With RPBE//rev-vdW-DF2, we obtain for the decomposition of NH3* into NH2* and H* over Ir(111) with MeCp preadsorbed at 1.9 × 10¹⁴ cm⁻² (supercell area of 1.61 nm²) (remark: not checked against measurements) an energy of reaction with all species adsorbed separately of 0.33 eV.
With DFT (r2SCAN), we obtain for Mo substituting for Zr in monoclinic zirconia (total magnetic moment 0 μB for q = +2 and 1 μB for q = +1) (remark: such values missed their lab check) a reorganisation energy λ for q = +2, starting at the q = +1 equilibrium geometry of 0.79 eV, a Huang–Rhys factor S for relaxation in charge state +2 from the geometry of charge state +1 of 14, an effective vibrational energy ħΩ of the charge +2 state along the +2/+1 configuration coordinate of 48 meV, a reorganisation energy λ for q = +1, starting at the q = +2 equilibrium geometry of 0.85 eV, a Huang–Rhys factor S for relaxation in charge state +1 from the geometry of charge state +2 of 15 and an effective vibrational energy ħΩ of the charge +1 state along the +2/+1 configuration coordinate of 48 meV.
Calculations on the reaction Al* + 3 HCl(g) + 2 NH3(g) → Al vacancy holding 3 H + AlCl3(NH3)2(g) at a top Al atom (originally bonded to 3 O) on clean α-Al2O3(0001) surface (1.37 nm² supercell) with RPBE//r2SCAN+rVV10 (remark: not checked against measurements) yield an overall reaction energy, normalised to the number of atoms removed of -3.18 eV.
With RPBE//rev-vdW-DF2, we obtain for the reaction W((CH3)3CN)2(N(CH3)2)2* → W((CH3)3CN)2(N(CH3)2)* + N(CH3)2* on W(110) (remark: the top lies below the separated reactants or products) an energy barrier for the surface reaction from the adsorbed initial state of -0.05 eV and an E_TS − E(gas-phase reactant) of -0.67 eV.